Computed values

- B20 CoGe (P213): GGA-PBEsol modulus of rigidity (Hill average) 87.87 GPa, polycrystalline Young's modulus (Hill) 227.5 GPa, single-crystal elastic constant C11 287.6 GPa, single-crystal elastic constant C12 133.2 GPa, single-crystal elastic constant C44 95.80 GPa, polycrystalline Poisson's ratio ν (Hill average) 0.295